DFT results

Q: What does HSE06 on r²SCAN geometries give for MgZnO₂ (Pmc2₁) with 6.25% Sn substitution for Mg (1.3×10²¹ cm⁻³) (neutral dopants arranged periodically in an ordered alloy, fixed undoped r2SCAN cell, without spin-orbit interaction) (remark: not checked against measurements)?
A: The calculated lowest in-gap impurity band centre, E − E_VBM is 0.11 eV, the calculated E_min(IB) − E_VBM for the lowest in-gap impurity band is 0.05 eV, the calculated top of the lowest impurity band in the gap above the valence band edge is 0.14 eV, the occupation of the lowest impurity band in the band gap is 100 %, the localisation on the Sn atom of the lowest in-gap impurity band is 0.0 % and the share on Sn's neighbours of the lowest impurity band in the gap is 22 %.

Q: What does HSE06 on r²SCAN geometries give for 4H-SiC (P63mc) with Te on 1.56% of the C sites (7.6×10²⁰ cm⁻³) (periodic array of neutral dopants, site beside 4 Si (hexagonal), at the undoped r2SCAN lattice, site symmetry m, no spin-orbit coupling) (remark: not checked against measurements; another form is close in energy, and other methods may prefer it; the valence band edge is ill-defined)?
A: The calculated lowest in-gap impurity band centre, E − E_VBM is 0.09 eV, the calculated E_min(IB) − E_VBM for the lowest in-gap impurity band is -0.15 eV, the calculated top of the lowest impurity band in the gap above the valence band edge is 0.30 eV, the occupation of the lowest impurity band in the band gap is 100 %, the localisation on the Te atom of the lowest in-gap impurity band is 20 % and the share on Te's neighbours of the lowest impurity band in the gap is 5 %.

Q: What does TASK on r²SCAN geometries give for MgZnO₂ (Pmc2₁) with 12.5% Ge substitution for Mg (2.6×10²¹ cm⁻³) (neutral dopants arranged periodically in an ordered alloy, fixed undoped r2SCAN cell, without spin-orbit interaction) (remark: not checked against measurements; the host is distorted throughout the cell; the valence band edge is ill-defined)?
A: The calculated lowest in-gap impurity band centre, E − E_VBM is 0.13 eV, the calculated E_min(IB) − E_VBM for the lowest in-gap impurity band is 0.00 eV, the calculated top of the lowest impurity band in the gap above the valence band edge is 0.29 eV, the occupation of the lowest impurity band in the band gap is 100 %, the localisation on the Ge atom of the lowest in-gap impurity band is 0.0 % and the share on Ge's neighbours of the lowest impurity band in the gap is 23 %.

Q: What does HSE06 on r²SCAN geometries give for SiC (polytype 3C, space group F-43m, dopant Ti, C-site dopant occupancy 6.25%, concentration 3.0×10²¹ cm⁻³) (neutral dopants in a periodic supercell, lattice constants fixed at the undoped r2SCAN values, 3m site symmetry, without SOC) (remark: not checked against measurements; the valence band edge is ill-defined)?
A: The calculated lowest in-gap impurity band centre, E − E_VBM is 1.13 eV, the calculated E_min(IB) − E_VBM for the lowest in-gap impurity band is 0.91 eV, the calculated top of the lowest impurity band in the gap above the valence band edge is 1.42 eV, the occupation of the lowest impurity band in the band gap is 100 %, the localisation on the Ti atom of the lowest in-gap impurity band is 45 % and the share on Ti's neighbours of the lowest impurity band in the gap is 23 %.